DFT results

tetragonal germanium ditelluride in I-42d, hole transport by r2SCAN + SOC (remark: The undoped crystal's own electrons and holes change the coefficient by 10 μV/K or more up to 10¹⁹ per cm³ at 600 K and up to 10²⁰ at 900 K, and the second set's often at heavier doping and lower temperature too. Those values, of which some even have their sign reversed, hang on the gap, and on giving electrons and holes the same relaxation time. r2SCAN usually makes a gap too narrow. HSE06 gives these bands a gap of 0.61 eV) -> thermoelectric power at 600 K and a carrier density of 1e+18 cm⁻³ 23 μV/K, thermoelectric power at 600 K and a carrier density of 1e+19 cm⁻³ 256 μV/K, thermoelectric power at 600 K and a carrier density of 1e+20 cm⁻³ 173 μV/K, thermoelectric power at 600 K and a carrier density of 1e+21 cm⁻³ 85 μV/K